[r2SCAN] amorphous In-Ga-Zn oxide (In:Ga:Zn = 2:1:3), O atom (neighbours Ga at 1.84 Å (which has 4 O), Zn at 2.01 Å (3 O), Zn at 2.07 Å (4 O), In at 2.23 Å (6 O); 2.29 Å from the defect) at an O vacancy (charge +2; the missing O was bonded to 1 Ga and 2 Zn; nearest metals Zn at 2.0 Å, Ga at 2.4 Å, Zn at 2.7 Å, Zn at 2.8 Å and Ga at 3.3 Å) (remark: not checked against measurements; a learned potential made the glass; includes a lasting rearrangement of the glass; without the cell's charged background, about 0.2 eV higher per unit of positive charge; with the core hole its sign may differ): initial-state contribution to the O 1s binding energy shift from the average over O atoms in the defect-free film = 0.40 eV, ΔE_B(O 1s, initial state) with respect to the same site in the defect-free cell = 0.77 eV
[PBEsol] diffusion of the pair of substitutional B and a vacancy on Si sites along the (131) twin boundary in C54 TiSi2, with a the shortest axis and c the longest (remark: not checked against measurements): [101̄] migration barrier = 1.64 eV, E_a for in-plane migration perpendicular to [101̄] = 1.64 eV, lowest activation energy for migration along the boundary minus that in the bulk = 0.68 eV, migration barrier in the easiest direction minus the bulk's, plus the segregation energy = -1.01 eV
[PBEsol on HSE06 geometries] monoclinic HfO2 in P21/c, C on O's site next to W on Hf's site, charge +1, spin 1/2, on the O site with 4 Hf at a mean 2.20 Å, about C1 symmetry, nucleus: W with 6 O at 1.89 to 2.25 Å and 1 C at 1.91 Å, part of the defect, 1.91 Å from the atom with the most spin (remark: this charge is never the stable one): Voronoi spin population of the atom = 0.007 electrons
[RPBE on rescaled rev-vdW-DF2 geometries] subsurface sulfur occupying an interstitial position in W(100), 1.2 S atoms/nm², most stable site 2.15 to 4.3 Å deep (remark: the same calculation in rev-vdW-DF2 missed its lab check on pure metals; a host atom moved far off its site): E_abs(S) relative to gas-phase H₂S minus H₂ (negative = energetically favorable) = 3.39 eV, energy relative to adsorbed S = 6.02 eV
[ωB97M-V//r2SCAN+rVV10] β-Si₃N₄(0001) terminated with 6.0 NH₂ and 6.0 NH groups per nm², reaction N-H* + Ni(acac)2 → N-Ni(acac)* + Hacac (first ligand exchange), 1.50 nm² cell (remark: r2SCAN+rVV10 missed its lab check on barriers; a spin crossing wasn't calculated; the path ends above the lowest product, and the step's own rise may be far lower): overall activation energy, largest rise from any state to a later one, with desorption included = 2.41 eV
[optB88-vdW//rev-vdW-DF2] Si₃H₈* on CsCl-structured RuSi(110), Ru/Si-terminated, precovered with 7.2 Cl nm⁻², 0.97 nm² cell (remark: the same calculation in rev-vdW-DF2 missed its lab check on clean surfaces; the surface itself rearranges; the layer rearranges into a higher form than its reference, and a lower one may exist; it may split as it lands; an adsorbate has partly split; the clean surface was searched harder than the layer): ΔE_ads relative to the clean surface (positive = weaker adsorption) = 1.36 eV
[r2SCAN+rVV10] hydroxylated monoclinic ZrO₂(001) (7.5 bridging OH per nm²) with adsorbed O₃, coverage 0.93 per nm², intact: net Bader charge of the adsorbate = -0.17 e, E_vac(after adsorption) − E_vac(before adsorption) = -0.10 eV
[rev-vdW-DF2] SiF₃N(CH₃)₂ surface species on NiSi(010) with Ni and Si in the outermost layer (axis lengths b < a < c) (remark: this method missed its lab check): E_ad (negative = bound) = -0.56 eV, E_f vs. CH₄(g), NH₃(g), SiH₄(g), HF(g) and H₂(g) = -3.13 eV
[r2SCAN+rVV10] Ir(111) with no preadsorbed species, band of the symmetric C-H stretch of CH3 bonded to Ga (2 modes per cell) at the reacting site after the step GaMe3 → GaMe2* + Me*, 1.0 nm² cell (remark: the product may have lower forms): mean internuclear distance r of the bonds taking part in the stretch = 1.093 Å, Cartesian interatomic force constant along the bond = 30.5 eV/Å²
[LAK on r2SCAN geometries] amorphous Ga-Zn oxide (Ga:Zn = 5:1), Zn atom (bonded to 4 O; 3.66 Å from the defect) at an O vacancy holding two H (charge 0; as two H on metals; the missing O was bonded to 2 Ga and 1 Zn; nearest metals Ga at 1.7 Å, Ga at 1.9 Å, Zn at 2.0 Å, Ga at 3.0 Å and Ga at 3.2 Å) (remark: such values missed their lab check; a learned potential made the glass; the sign means little, as η is near 1): C_Q(⁶⁷Zn) = -14.0 MHz
[r2SCAN] amorphous In-Zn-O with In:Zn = 1:1, Zn atom (bonded to 4 O; 3.83 Å from the defect) at interstitial H (charge +1; as a hydroxyl; nearest metals In at 2.6 Å, In at 2.6 Å, In at 2.8 Å, Zn at 2.9 Å and Zn at 3.1 Å) (remark: not checked against measurements; a learned potential made the glass; without the cell's charged background, about 0.2 eV higher per unit of positive charge; with the core hole its sign may differ): initial-state contribution to the Zn 1s binding energy shift from the average over Zn atoms in the defect-free film = 0.08 eV, ΔE_B(Zn 1s, initial state) with respect to the same site in the defect-free cell = -0.10 eV
[r2SCAN] amorphous In-Zn-O with In:Zn = 1:3, Zn atom (bonded to 5 O; to 4 O without the defect; 3.96 Å from the defect) at an O vacancy holding two H (charge +2; as one H on metal and a hydroxyl; the missing O was bonded to 1 In and 3 Zn; nearest metals In at 1.9 Å, Zn at 2.2 Å, Zn at 2.2 Å, Zn at 2.3 Å and In at 3.3 Å) (remark: such values missed their lab check; a learned potential made the glass): C_Q(⁶⁷Zn) = -20.2 MHz, EFG asymmetry parameter η = 0.76
[LAK on r2SCAN geometries] a-InGaZnO (In:Ga:Zn = 4:1:1), O atom (bonded to 3 In; 3.04 Å from the defect) at an O vacancy with one H 4.0 Å away (charge -1; as H on metal; the missing O was bonded to 4 In; the metals nearest to the vacant site are In at 1.7 Å, In at 1.9 Å, In at 2.0 Å, Zn at 3.7 Å and Ga at 3.8 Å) (remark: such values missed their lab check; a learned potential made the glass; metals trap two of the electrons, and in HSE06 such forms are almost never as stable as charge +1): NQCC C_Q for ¹⁷O = 5.21 MHz
[r2SCAN] amorphous In-Ga-Zn oxide (In:Ga:Zn = 3:2:1), O atom (of a hydroxyl; neighbours Ga at 1.96 Å (which has 5 O), Ga at 1.98 Å (3 O), In at 2.42 Å (5 O); H at 1.019 Å; 1.02 Å from the defect) at interstitial H (charge -1; as a hydroxyl; nearest metals Ga at 2.3 Å, In at 2.5 Å, Ga at 2.5 Å, In at 2.6 Å and In at 2.9 Å) (remark: such values missed their lab check; a learned potential made the glass; metals trap two of the electrons, and in HSE06 such forms are almost never as stable as charge +1; includes a lasting rearrangement of the glass): NQCC C_Q for ¹⁷O = -3.32 MHz, EFG asymmetry parameter η = 0.66
[RPBE//rev-vdW-DF2] reaction Me-amd* → CH3NC(CH3)NCH2* + H* on Al/Cu-terminated η2-CuAl(001) (axes b < c < a), Me-amd: N,N'-dimethylacetamidinate (remark: not checked against measurements): reaction energy relative to isolated adsorbed species, without coadsorbate interactions = 0.31 eV
[r2SCAN on HSE06 geometries] theta-Al2O3 in C2/m, Mg on Al's site next to Mg on Al's site, charge +1, spin 3/2, on the Al site with 4 O at a mean 1.77 Å and the Al site with 6 O at a mean 1.93 Å, about C1 symmetry, nucleus: O with 3 Al at 1.79 to 1.97 Å, 4.74 Å from the atom with the most spin: ¹⁷O NQCC = -2.00 MHz, Voronoi spin population of the atom = 0.283 electrons
[HSE06 on r2SCAN+rVV10 geometries] bilayer of GaSe-type Ga2SSe (S-Ga-Ga-Se from the bottom) on HfS2 in AbC AbbA stacking, sites lettered from the bottom, anions in capitals, strained to a common lattice (remark: not checked against measurements): calculated bandgap energy = 1.65 eV
[r2SCAN+rVV10//rev-vdW-DF2] Al(CH₃)₃/Al-terminated RuAl(100) with an F precoverage of 13.0 nm⁻², 1.07 nm² cell (remark: the same calculation in rev-vdW-DF2 missed its lab check on clean surfaces; the surface itself rearranges; the layer rearranges into a higher form than its reference, and a lower one may exist; it binds differently on the clean surface): ΔE_ads relative to the clean surface (positive = weaker adsorption) = 0.37 eV
[ωB97M-V//ωB97X-D3(BJ)] reactant complex of the gas-phase abstraction Ti(CH3CH(CH3)O)4 + CH3 → Ti(CH3CH(CH3)O)3(CH3C(CH3)O) + CH4, doublet (remark: not checked against measurements): enthalpy minus the summed enthalpies of the isolated reactants, all at 298 K = -6.1 kJ/mol
[r2SCAN+rVV10] (101)-oriented alpha-cristobalite SiO₂ with a silanol number of 4.9 OH/nm2 (all single silanols), reaction O-WF5* + tBuOH → O-WF4(OtBu)* + HF (co-reactant's ligand exchange; following O-H* + WF6 → O-WF5* + HF; the grafted W is bonded to one O of the surface), 1.63 nm² cell: energy of the slab's highest occupied state with respect to vacuum after reaction and desorption of any gaseous byproduct = -8.09 eV, slab ε_LUMO referenced to the vacuum level (after the step, any evolved gas removed) = -4.22 eV, outward dipole of the supercell after the reaction and removal of any gaseous by-product, minus that of the pre-reaction surface = 0.30 e Å
[ωB97M-V//ωB97X-D3(BJ)] gas-phase dissociation Zr(NH2)3(NMe2)⁺ → Zr(NH2)3 + NMe2⁺ (rearranged) (remark: not checked against measurements): dissociation energy at 0 K = 2.39 eV
[PBEsol] a-InGaZnO₄ (6.9 OH/nm²), band of the Ga-O stretch of OH bonded to Ga (one mode per cell) at the reacting site after the step O-SiH3* + H2O → O-SiH2(OH)* + H2 (earlier: SiH3(NiPr2) binds at O-H and loses NiPr2 as HNiPr2), 1.2 nm² cell (remark: one small patch, and a learned potential made the glass; the product may have lower forms): mean internuclear distance r of the bonds taking part in the stretch = 1.837 Å
[r2SCAN] Ag at the (213̄1) twin boundary in hcp Ru, substituting for Ru 2.4 Å from the boundary plane, one solute atom per 0.93 nm² (remark: this method missed its lab check): solute segregation energy, referenced to a substitutional site in bulk Ru (negative values favour segregation) = -0.44 eV
[G0W0@ωB97X-D3(BJ)//ωB97X-D3(BJ)] gaseous SiFBr, name: bromofluorosilylene (remark: not checked against measurements): BE of occupied level 7 (levels counted from the highest, degeneracies grouped) = 24.3 eV, BE of occupied level 8 (levels counted from the highest, degeneracies grouped) = 37.5 eV